DFT results

Formula	Symmetry	Functional	V/N [Å³/atom]
Eu2AsBr	R-3m	PBE	30.6